crystal, theory, remark, reaction energy for dissociation at 0 K [eV]
dissociation of TeO₂F⁻ into TeO₂⁻ and F in the gas phase, ωB97M-V//ωB97X-D3(BJ), not checked against measurements, 4.59
gas-phase dissociation FeCpH⁺ (rearranged) → FeH⁺ + Cp, ωB97M-V//ωB97X-D3(BJ), not checked against measurements, 3.53
unimolecular decomposition WO₂I⁻ → O⁻ + WOI in vacuum, ωB97M-V//ωB97X-D3(BJ), not checked against measurements; spin-contaminated, 8.15
gas-phase dissociation SnCl3(OSiMe3)⁺ → SnCl3⁺ + OSiMe3, ωB97M-V//ωB97X-D3(BJ), not checked against measurements, 3.23